| crystal | system | method | surface deformation energy [eV] | ΔE_def of the adsorbate [eV] | interaction energy between the deformed adsorbate and the deformed surface [eV] | change in nonlocal dispersion energy on adsorption [eV] | adsorption ΔZPE [eV] | highest adsorbate harmonic frequency [1/cm] |
|---|---|---|---|---|---|---|---|---|
| CHF3 adsorbed on fluorinated bixbyite Y2O3(111) with 3.1 bridging F per nm² | molecular adsorption, coverage 0.52 nm⁻² | r2SCAN+rVV10 | 0.04 | 0.03 | -0.73 | -0.20 | 0.02 | 3147 |